Tb2O2(CO3) [Cmcm]
functional: r2SCAN meta-GGA
electron effective mass mn* (density of states): 1.8 mₑ
CB effective density of states at 300 K: 6.2e+19 per cm³
ΔE to next CB: 0.00 eV
effective mass of a hole (m*h): 1.7 mₑ
m*_DOS,h: 2.9 mₑ
NV (300 K): 1.2e+20 per cm³